Q: What does GAM give for Cs<sub>2</sub>ZnSnTe<sub>2</sub>Se<sub>2</sub> [C2]?
A: The calculated E<sub>g</sub> is 1.47 eV.

Q: What does r2SCAN give for a Hg<sub>3</sub>ZnTe<sub>4</sub>(100) slab [I-42m] (12.8 Å film)?
A: The calculated E<sub>g</sub> is 1.24 eV.

Q: What does HSE03 give for the (100) surface of K3InBr4 [I4/mmm] (16.3 Å film)?
A: The calculated E<sub>g</sub> is 3.14 eV.

Task: estimate the HISS result for a Co<sub>3</sub>NiCu<sub>2</sub>(11-20) slab [P-6m2] (7.4 Å film).
Answer: calculated E<sub>g</sub> 0.00 eV

Task: estimate the HSEsol+SOC result for a (001) film of Ca4LaSe5 (about 15 Å thick ({100} on the underlying cubic axes), with Zn for the outermost Ca).
Answer: calculated E<sub>g</sub> 0.00 eV

Q: What does HSE06 give for the (100) surface of Sc5GaTe4 [I4/m] (9.1 Å film)?
A: The calculated E<sub>g</sub> is 0.00 eV.

Task: estimate the PBEsol result for Au<sub>2</sub>CuAg<sub>5</sub> [I4/mmm].
Answer: calculated E<sub>g</sub> 0.00 eV

Q: What does HSE06 give for Cd<sub>2</sub>Ge<sub>2</sub>P<sub>3</sub>As [C2]?
A: The calculated E<sub>g</sub> is 1.45 eV.

Task: estimate the HSE06 result for a ScPd<sub>2</sub>AgGa<sub>2</sub>(10-10) slab [P-3m1] (7.6 Å film).
Answer: calculated E<sub>g</sub> 0.00 eV

Q: What does HISS give for an In<sub>2</sub>Al<sub>3</sub>P<sub>2</sub>As<sub>3</sub>(100) slab [C2] (9.1 Å film)?
A: The calculated E<sub>g</sub> is 1.82 eV.

Task: estimate the PBEsol result for BaSr<sub>2</sub>LaIn<sub>4</sub> [I4/mmm].
Answer: calculated E<sub>g</sub> 0.00 eV

Task: estimate the HISS result for IrPdSi<sub>2</sub> [P2<sub>1</sub>/m].
Answer: calculated E<sub>g</sub> 0.00 eV